According to LDA, B substituting for Zn in PbZn3S4 [P-43m] (1 in 12) (remark: doubtful: it includes the strain energy of another functional's geometry) has a substitution energy of 2.50 eV. According to HSE06+D3(BJ), Sb substituting for Se in Ta3ReS6Se2 [Cm] (1 in 4) has a substitution energy of 1.92 eV. According to HSE06, a N-for-C substitution (NC) in AgC<sub>2</sub>Rb [#123] (1 in 16) (remark: doubtful: it includes the strain energy of another functional's geometry) has a substitution energy of -0.28 eV. At the PBEsol level, a Sc-for-Pb substitution (ScPb) in tetragonal O<sub>3</sub>PbTi (1 in 8) (remark: doubtful) shows a substitution energy of -3.69 eV. At the PBEsol level, a Zn-for-Al substitution (ZnAl) in AlCuRhTi [#216] (1 in 8) shows a substitution energy of 0.91 eV. According to PET-MAD-S 1.6 (machine-learned potential), Te substituting for I (5-fold site) in Ba4PoI4 [C2/m] (1 in 12) has a substitution energy of -1.06 eV. At the r²SCAN+rVV10 level, Hg substituting for Cd (next to 3 S and 1 Te) in Cd2Zn4S3Te3 [P3m1] (1 in 8) shows a substitution energy of 1.07 eV. According to PET-MAD-S 1.6 (machine-learned potential), Li substituting for In in antiperovskite Sc3InN [Pm-3m] (1 in 8) has a substitution energy of 2.18 eV. At the LAK level, an Al-for-Pb substitution (AlPb) (next to 6 Te) in Pb<sub>3</sub>SeSn<sub>3</sub>Te<sub>5</sub> [#10] (1 in 6) (remark: doubtful: it includes the strain energy of another functional's geometry) shows a substitution energy of 1.31 eV. At the PET-OMat-S (machine-learned potential) level, As substituting for Sn (8-fold site) in La2Rh4AgSn3 [C222] (1 in 9) shows a substitution energy of -0.34 eV. At the LDA level, a Cu-for-Al substitution (CuAl) (site 2 of 5) in Al<sub>7</sub>Co [#10] (1 in 28) (remark: doubtful: it includes the strain energy of another functional's geometry) shows a substitution energy of -0.23 eV. According to r²SCAN+D4+SOC, B substituting for Zn (site 1 of 4) in Cd2Zn4SeTe5 [P1] (1 in 8) has a substitution energy of 3.61 eV.